r²SCAN+rVV10 gives rock salt-type GaN:Li,Hf (8.33% Li, 16.7% Hf, relative to all cations) (stress-free, one quasi-random Ga36Hf8Li4N48 cell) a unit-cell volume per cation site of 19.82 Å^3.

RPBE//rev-vdW-DF2 gives the reaction Co(iPr-dad)2* → Co(CH3CH(CH3)NCHCNCH(CH3)CH3)(iPr-dad)* + H* on Co/Si-terminated CoSi(100) precovered with 14.1 Si per nm² (1.56 nm² cell, iPr-dad: 1,4-diisopropyl-1,4-diazabutadiene) (remark: the surface itself rearranges; the reactant is unbound in this method, so this means little) an E_a from the adsorbed reactant of 0.84 eV.

ωB97M(2) with measured sublimation enthalpies and rev-vdW-DF2's formation energy of the solid predicts that the reaction Sc(acac)3(g) + 1/2 Si2H6(g) → ScSi(s) + 9/4 CH3C(O)CHCCH2(g) + 15/4 CO(g) + 21/4 H2(g) (acac: acetylacetonate) (remark: the same calculation in ωB97M-V missed its lab check) has a Δ_rH(298 K) of 12.74 eV.

r2SCAN predicts that an O atom (bonded to 2 In and 1 Ga; 2.89 Å from the defect) at an O vacancy with one H 2.6 Å away (charge -1; as H on metal; the missing O was bonded to 3 In; the metals nearest to the vacant site are In at 1.9 Å, In at 2.2 Å, In at 2.3 Å, In at 2.9 Å and Zn at 3.2 Å) in a-In–Ga–Zn–O with cation ratio In:Ga:Zn = 10:1:1 (remark: such values missed their lab check; a learned potential made the glass; it may ionize in a larger cell; metals trap two of the electrons, and in HSE06 such forms are almost never as stable as charge +1) has a ¹⁷O quadrupolar coupling constant C_Q of 3.70 MHz and an EFG asymmetry parameter η of 0.69.

harmonic transition-state theory on optB88-vdW//rev-vdW-DF2 gives the reaction ZrHCpCl2* + H* → ZrCpCl2* + H2* on Al-terminated D023-ZrAl3(110) (remark: the same calculation in rev-vdW-DF2 missed its lab check on barriers) a log10 k_b (s⁻¹ per site, unit coverages) at 300 °C of 3.0.

r²SCAN+rVV10 gives a shorted parallel-plate capacitor made of (0001)-oriented WZ Al0.67Sc0.33N and (111)-oriented, titanium-terminated TiN electrodes (8 cation planes thick, ordered alloy with zigzag chains of the rarer cation, rock-salt TiN strained to fit the film, abrupt single-domain model, with Pt in place of the metal of the electrode's first plane at its top interface, polarized toward the top interface) (remark: the same calculation in HSE06 missed its lab check; the electrode is strained by up to 5.6%; an electrode reconstructed) an electron Schottky barrier height with polarization pointing away from the interface of 0.69 eV, an electron barrier Φ_e at the interface with positive bound polarization charge of 2.33 eV, a Schottky barrier for holes Φ_Bp (P away from the contact) of 2.68 eV and a φ_Bp at the interface where P points from the film into the electrode of 1.04 eV.

HSE06 gives an O vacancy defect paired with a Si vacancy defect in zircon-type ZrSiO4 (charge -3, spin 1/2, about Cs symmetry, nucleus: O with 1 Si at 1.62 Å and 2 Zr at 2.15 to 2.25 Å, 2.15 Å from the atom with the most spin) a p-orbital spin population in the atom's PAW sphere of 0.005 electrons.

r²SCAN+rVV10 gives (001)-oriented polar orthorhombic Hf0.5Zr0.5O2 (space group Pca2_1) between short-circuited (110)-oriented platinum electrodes (8 cation planes thick, ordered alloy, fcc Pt strained to fit the film, abrupt single-domain model, polarization counted from cubic fluorite, polarized from bottom to top, with one O vacancy in the outermost layer at the bottom interface, one per 79 Å², neutral cell, planes counted from the interface that the polarization points away from) (remark: not checked against measurements; the electrode is strained by up to 5.7%; an electrode reconstructed) a defect-induced Δ(E_band − E_F) in cation plane 4 of -0.06 eV, a defect-induced Δ(E_band − E_F) in cation plane 5 of -0.05 eV and a defect-induced Δ(E_band − E_F) in cation plane 6 of -0.04 eV.

HSE06 on r²SCAN geometries predicts that an O atom (bonded to 3 In and 1 Ga; 3.21 Å from the defect) at an O vacancy (charge +2; the missing O was bonded to 1 In and 2 Ga; nearest metals Ga at 1.8 Å, Ga at 2.3 Å, In at 2.5 Å, In at 3.1 Å and In at 3.4 Å) in In-Ga-O in the amorphous phase (In:Ga at. ratio 1:1) (remark: such values missed their lab check; a learned potential made the glass; the sign means little, as η is near 1) has a ¹⁷O quadrupolar coupling constant C_Q of -2.81 MHz.

r2SCAN predicts that a Ga atom (bonded to 4 O; 3.77 Å from the defect) at an O vacancy with one H 2.2 Å away (charge -1; as H on metal; the missing O was bonded to 2 Ga and 1 Zn; the metals nearest to the vacant site are Ga at 1.6 Å, Zn at 1.7 Å, Ga at 2.7 Å, Zn at 3.1 Å and Zn at 3.2 Å) in a-In–Ga–Zn–O with cation ratio In:Ga:Zn = 1:1:2 (remark: such values missed their lab check; a learned potential made the glass; metals trap two of the electrons, and in HSE06 such forms are almost never as stable as charge +1; includes a lasting rearrangement of the glass) has a NQCC C_Q for Ga-71 of 29.4 MHz and an EFG asymmetry parameter η of 0.21.

RPBE on rescaled r²SCAN geometries gives N trapped at a vacancy of Ru in RuTi (space group Pm-3m) (N next to 1 Ru and 4 Ti, including the vacancy's formation, N taken from NH3 with release of H2, removed Ru referred to the pure element) (remark: not checked against measurements) a dissolution energy neglecting zero-point vibrations of 1.92 eV and a dissolution energy with r2SCAN zero-point correction of 1.52 eV.

HSE06 gives a substitutional Hf impurity at the Al site paired with a substitutional Hf impurity at the Al site in α-aluminium oxide (space group #167) (in its lowest form at each charge) (remark: the supercell may bias an open shell's anisotropy; not checked against measurements) a lowest of the three principal elastic dipole components, charge -1, Fermi level pinned to the VBM (positive = lattice dilation) of 30.0 eV, a P_2 (principal elastic dipole components ordered P_1 ≤ P_2 ≤ P_3, positive = expansive), q = -1, E_F = E_VBM of 40.5 eV and a highest principal component of the elastic dipole tensor, P_max (charge state -1, Fermi level at the valence band maximum, positive for expansion of the host) of 52.4 eV.

PBEsol on HSE06 geometries predicts that a substitutional Ca impurity at the Al site in wurtzite aluminium nitride (charge +1, spin 1, about Cs symmetry, nucleus: Al with 4 N at 1.85 to 1.91 Å, 1.91 Å from the atom with the most spin, mean of 2 alike) has a ²⁷Al nuclear quadrupole coupling constant (NQCC) of 4.84 MHz and a net spin within the atom's Voronoi cell of -0.001 electrons.

r2SCAN predicts that a free-standing 1.19 nm diameter [0001] nanowire of Ni2Al3 (space group P-3m1) (40 atoms per repeat, as Al24Ni16) has an average bond length change upon relaxation from the ideal cut of -0.9 % and a max. NW cross-sectional width (nucleus to nucleus) of 11.3 angstrom.

r²SCAN-D4/SMD//B3LYP-D4 gives acetic acid-induced Ga–N scission in Ga(OH)2(H2O)-NHGa(OH)2(H2O) (a cluster mimicking GaN) in aqueous medium (3 further explicit waters, etchant at 1 mol/L, a path on which the metal first binds the new group) (remark: this method missed its lab check; includes the metal's uptake of water; the metal may hold too few waters; forms with a further bridge, which can be much lower, were left out) a Gibbs free energy of association of the separated reactants into the reactant complex at 25 °C of -18.4 kJ/mol, a Gibbs free energy change from the separated reactants to the bond-intact intermediate bearing a new non-water ligand on the metal center at 25 °C of -29.9 kJ/mol and a G_rel of the product complex (25 °C, reference: infinitely separated reactants) of -46.5 kJ/mol.

r2SCAN gives an O atom (bonded to 2 In and 2 Zn; 2.96 Å from the defect) at an O vacancy holding two H (charge 0; as two H on metals; the missing O was bonded to 1 In, 1 Ga and 1 Zn; nearest metals Ga at 1.7 Å, Zn at 2.0 Å, In at 2.6 Å, Zn at 3.0 Å and In at 3.6 Å) in InGaZnO4 in a low-density amorphous state at 5.24 g/cm³ (remark: not checked against measurements; a learned potential made the glass; includes a lasting rearrangement of the glass; with the core hole its sign may differ) an initial-state O 1s core-level shift (CLS) from the mean O binding energy in the defect-free film of -0.39 eV and an initial-state O 1s core-level shift (CLS) from the same atom's binding energy in the pristine structure of -0.07 eV.